First-principles data

[PET-OMat-S (machine-learned potential)] orthorhombic Ta3WCo2 (Fmm2): lowest optical phonon at the zone centre (negative if imaginary) = 91.80 cm⁻¹
[MACE-MPA-0 (machine-learned potential)] trigonal SrNiSO6 (P312): lowest optical phonon at the zone centre (negative if imaginary) = 103.6 cm⁻¹